r²SCAN run on KHf4CN4 (space group R-3m) finished: potassium 3p occupation number per atom = 6.0, normalized first moment of the occupied K 3p projected density of states about EF = -15.54 eV, hafnium 5d occupation number per atom = 2.3, normalized first moment of the occupied Hf 5d projected density of states about EF = -4.51 eV, carbon 2p occupation number per atom = 3.4, normalized first moment of the occupied C 2p projected density of states about EF = -3.81 eV
r²SCAN run on La4RuGa (space group #15) finished: gallium 4s occupation number per atom = 1.2, normalized first moment of the occupied Ga 4s projected density of states about EF = -5.77 eV, gallium 4p occupation number per atom = 2.2, normalized first moment of the occupied Ga 4p projected density of states about EF = -1.14 eV